Formula  Space group  System  Theory  Result  expt.
MgZnSnO4  Imma  -  r²SCAN  E_f -2.1 eV per atom  -
LiCu3 (112)  I4/mmm  -  r²SCAN  adsorption energy of intact H2O (r²SCAN) -0.65 eV  -
Ag3SbS4  Pmn21  point defect Pd(Ag)  the study of a defect (r²SCAN, against HSE06's band edges)  defect formation energy for a midgap Fermi level, minimized over the allowed atomic chemical potentials 1.40 eV  -
Sc2B  R-3m  -  r²SCAN  theoretical band gap Eg 0.0 eV  -
Ga3V(NO2)4(NO3)16  C2  (20-1) surface  r²SCAN+rVV10  γ_surf 0.2 J m-2  -
Nb3SnC  Cmcm  (130) surface  r²SCAN  γ_surf 1.6 J m-2  -
Ba2InTaO6  Fm-3m  (100) surface  r²SCAN  E_ads(NH3) on a metal or metalloid ion -1.03 eV  -
TiW7  P4/mmm  (312) surface  r²SCAN  work function 4.2 eV  -
Tl2ZrO3  P21/m  -  HSE  theoretical direct gap Eg^dir 2.44 eV  -
beta-HgS  F-43m  -  r²SCAN  E_f -0.2 eV per atom  formation enthalpy = -53.6 kJ/mol (black, cubic)
CaGdO2  R-3m  point defect B(i)  r²SCAN  change in total cell magnetisation on addition of one boron atom 0.73 μB  -
chalcopyrite GaAlAs2  -  -  r²SCAN  volume per atom 23 A^3/atom  -